Simulation summary

Task: estimate the DFT (PBEsol) result for anatase TiO2 in I41/amd (+2% biaxial strain in the (001) plane, other dimensions held).
Answer: lowest optical phonon at the zone centre (negative if imaginary) 78.78 cm⁻¹